| Compound | Symmetry | Theory | Mass enhancement in the Gutzwiller approximation | Gutzwiller linear specific-heat coefficient γ per f.u. [mJ/(mol K²)] | Gutzwiller rms local moment √⟨m_z²⟩ at the most magnetic site [μ_B] |
|---|---|---|---|---|---|
| Co2TiIn | Fm-3m | PBEsol+Gutzwiller | 1.25 | 17.2 | 1.50 |